Simulation summary

r2SCAN on HSE06 geometries run on InGaZnO4 in P2/m, interstitial O, Ga and Zn ordered in rows, charge +1, spin 1/2, about Cs symmetry, nucleus: In with 6 O at 2.16 to 2.24 Å, 4.64 Å from the atom with the most spin (remark: the state is in doubt) finished: CQ(¹¹⁵In) = 179 MHz, spin-up minus spin-down electron count in the atom's Voronoi cell = -0.001 electrons
HSE06 ΔSCF on r2SCAN+rVV10 geometries run on α-cristobalite SiO₂(101) with 4.9 Q³ silanols/nm², N atom (in C7H10HfN; bonded to 2 C and Hf; accepting an H bond from O) of the adsorbed product of the step O-Hf(C5H5)(NMe2)2* → O-Hf(C5H5)(NMeCH2)* + HNMe2 (earlier: HfCp(NMe2)3 binds at O-H and loses NMe2 as HNMe2), areal coverage of 0.61 per square nanometer (remark: not checked against measurements; the product may have lower forms) finished: N 1s binding energy shift vs. N bound to 2 C and Hf in HfCp(NMe2)3 vapor = -0.19 eV